{"compound": "CaMgNbN3", "space_group": "C2", "method": "hybrid DFT (HSE06)", "lattice parameter a [angstrom]": 9.992, "cell parameter along the b axis [angstrom]": 6.451, "c lattice constant [angstrom]": 5.832, "crystallographic density Dx [g cm⁻³]": 3.971, "average nearest-neighbor distance ⟨dNN⟩ [angstrom]": 2.051, "∠(a, c) of the conventional cell [degrees]": 117.5}
{"compound": "KSbSTe", "space_group": "P21/m", "method": "RS-DDH", "calculated band-gap energy [eV]": 1.22}
{"compound": "CaMgSbI", "system": "ultrathin sheet", "method": "HSEsol", "calculated band-gap energy [eV]": 2.07}
{"compound": "SnGeSi6", "space_group": "I-4, no. 82", "system": "superlattice, 1/1 stacking", "method": "revPBE0", "calculated band-gap energy [eV]": 1.72}
{"compound": "Cu2SiGeAs2Te2", "space_group": "R3m", "system": "2 + 2 superlattice", "method": "DFT (r2SCAN)", "crystallographic density Dx [g cm⁻³]": 5.483, "average nearest-neighbor distance ⟨dNN⟩ [angstrom]": 2.428, "lattice parameter a [angstrom]": 4.069, "c lattice constant [angstrom]": 80.20, "mean bond length at the Ge site for 4-fold coordination [angstrom]": 2.563, "mean bond length at the Si site for 4-fold coordination [angstrom]": 2.517}
{"compound": "CrFePt6", "space_group": "P4/mmm, no. 123", "system": "superlattice, 1/1 stacking", "method": "DFT (LDA)", "enthalpy of formation [eV/atom]": -0.15}
{"compound": "Ag2BrI", "system": "ultrathin sheet", "method": "SCAN", "remark": "doubtful", "valence band maximum below the vacuum level [eV]": 6.30}
{"compound": "SiS2 (silicon disulfide)", "system": "ultrathin sheet", "method": "rVV10", "enthalpy of formation [eV/atom]": -0.54}
{"compound": "V6GaIr", "space_group": "F4132", "system": "2 + 2 superlattice", "method": "MACE-MPA-0 (machine-learned potential)", "bulk modulus K [GPa]": 147}
{"compound": "Ta2Nb2FePt", "space_group": "Cmmm, no. 65", "system": "superlattice, 2/2 stacking", "method": "hybrid DFT (HSE06)", "enthalpy of formation [eV/atom]": -0.07}
{"compound": "chalcopyrite ZnSiP2", "space_group": "I-42d", "method": "DD-r2SCANH", "calculated band-gap energy [eV]": 2.03, "expt.": "band gap = 2.05 eV (chalcopyrite, single crystal, 298 K, approximate value)"}
{"compound": "Sr2LiCuP2", "space_group": "Pmm2", "system": "1 + 1 superlattice", "method": "hybrid DFT (HSE06)", "average volume per atom [A^3/atom]": 21.6}
{"compound": "Fe6AlGa", "space_group": "P4/mmm, no. 123", "system": "superlattice, 1/1 stacking", "method": "LDA (VWN)", "magnetic moment per atom [μ_B/atom]": 1.40}
{"compound": "HfVSe2S2", "space_group": "P3m1, no. 156", "system": "superlattice, 4/4 stacking", "method": "rVV10+SOC", "DOS near EF (about ±0.4 eV) [states/eV per atom]": 0.479, "maximum local spin moment [μB]": 1.227, "largest magnitude of the atomic orbital moment μL [μB]": 0.021}
{"compound": "Ga4P2SbAs", "space_group": "Pm, no. 6", "system": "superlattice, 2/2 stacking", "method": "AM05", "remark": "doubtful: the gap is so narrow that the bands may be inverted", "hole eff. mass (directional harmonic avg.) [m_e]": 0.116}
{"compound": "LaCoCuSi2", "space_group": "P4/nmm, no. 129", "method": "PET-OMat-S (machine-learned potential)", "elastic modulus C44 [GPa]": 72.89, "ω_max(Γ) of the simulation cell [cm-1]": 309.1, "isotropic Poisson ratio (VRH)": 0.306, "longitudinal wave velocity of the polycrystalline aggregate [km/s]": 5.280, "polycrystalline transverse sound velocity [km/s]": 2.790, "θD from the mean sound velocity [K]": 364.4}